Within PET-OMat-S (machine-learned potential), a neutral O vacancy (site 2 of 2) in Zr4O (R-3) (30-atom cell, Zr-rich) is found to have a formation energy of 0.1 eV.
Within r2SCAN, CsRb3Li2Sb2 (Pm) is found to have an electron effective mass of 0.20 m_e.
Within CAM-B3LYP, Hf4S3Se5 (Pm) is found to have a calculated widest gap near the Fermi level of 4.006 eV and a calculated gap between filled and empty levels of 4.006 eV.
Measurements on Nb (Im-3m) find a mean surface energy of 2.1 J/m² (high temperature, printed temperature unit doubtful). The (001) facet of Nb (columbium) (Cccm) (4.8 Å film) was studied in PET-OMat-S (machine-learned potential), where its surface energy equals 2.0 J/m2.
Ru5Co2 (R-3m) was studied in PET-OMat-S (machine-learned potential), where its bulk modulus equals 250 GPa.
The (100) surface of SrNi2Si (Pmmn) (6.0 Å film) was studied in HSE06 (remark: doubtful: it includes the strain energy of another functional's geometry), where its surface energy equals 1.3 J/m2.
Within r2SCAN, WSe3 (P21/m) is found to have a calculated band gap of 0.0 eV.
The (100) facet of SrAu2Al2 (I4/mmm) (4.3 Å film) was studied in PBEsol, where its density of states within about 0.2 eV of the Fermi level equals 0.889 states/eV per atom.
The (101) facet of ZrTa2Al4 (I4/mmm) (12.6 Å film) was studied in LDA, where its calculated band gap equals 0.0 eV.
Lu substituting for Mg in orthorhombic MgSiN2 (Pna21) (1 in 8) was studied in PBEsol, where its net spin moment of the cell equals 0.926 μB and its largest spin moment on one atom equals 0.147 μB.
Within mBEEF, Hg substituting for Al in BaAlBO3F2 (P-62c) (1 in 6) is found to have a net spin moment of the cell of 1 μB and a largest spin moment on one atom of 0.182 μB.
Within BEEF-vdW, a Zr_Ti center in Mg2TiIr5B2 (P4/mbm) (1 in 4) (remark: doubtful: it includes the strain energy of another functional's geometry) is found to have a substitution energy of 0.7 eV.
Ga4Al3P7 (I-4m2) was studied in r2SCAN, where its lattice constant a equals 3.865 Å and its lattice constant c equals 38.22 Å.
Within r2SCAN, Ti2Ru3Sb2 (R3m) is found to have a lattice constant a of 4.375 Å and a lattice constant c of 21.27 Å.
The (101) facet of Ba5Mg4In4 (C2/m) (4.7 Å film) was studied in r2SCAN+SOC, where its work function equals 2.2 eV.
Within r2SCAN-L, a neutral Ga_Ge center in YGaGe (P3m1) (24-atom cell, from the pure elements) (remark: doubtful: it includes the strain energy of another functional's geometry) is found to have a formation energy of -0.2 eV.
Cu3O2F2 (P21/c) was studied in PBEsol (remark: doubtful), where its volume equals 11 Å³/atom.
Within SG4, Cs2Tl3Cl5 (C2/m) is found to have a calculated band gap of 3.2 eV.
A Si_Ga center (site 1 of 3) in In3Ga3Al2Sb8 (Cm) (1 in 9) was studied in SCAN+rVV10 (remark: doubtful: it includes the strain energy of another functional's geometry), where its substitution energy equals 1.2 eV.
Within HISS, a 2D slab of InCrS3 is found to have an ionization potential of 7.3 eV.
Pt4GaSn (P4/mmm) was studied in r2SCAN, where its lattice constant a equals 3.969 Å and its lattice constant c equals 6.828 Å.
Within r2SCAN+D3(BJ)-ATM, Ba2IrO4 (I4/mmm) is found to have a density of states within about 0.4 eV of the Fermi level of 0.446 states/eV per atom.
A neutral V_Zn center (next to 1 Se and 3 Te) in Zn5SSe2Te2 (Cm) (30-atom cell) was studied in HSE06, where its calculated widest gap near the Fermi level equals 1.766 eV and its calculated gap between filled and empty levels equals 0.000 eV.
A neutral Mg_Pt center (site 2 of 3) in Mg2Pt5Au (Pbam) (32-atom cell) was studied in PBEsol, where its density of states within about 0.4 eV of the Fermi level equals 0.666 states/eV per atom.